{"formula": "V2BaO5", "sg": "Pmmn, no. 59", "xc": "HSE06", "electronic permittivity": 3.77, "refractive index": 1.94, "birefringence": 0.051, "reflectance below the gap": 0.102, "electronic polarisability [Å³ per formula unit]": 13.3}
{"formula": "thenardite-type silver(I) sulfate", "xc": "HSE06", "electronic permittivity": 3.11, "refractive index": 1.76, "birefringence": 0.021, "reflectance below the gap": 0.077, "electronic polarisability [Å³ per formula unit]": 9.45, "lab value": "refractive index = 1.758"}